Simulation summary

InGaNAs(11-20) slab (R3m, no. 160), 5.6 Å film
functional: DFT (PBEsol)
surface formation energy: 0.51 J/m²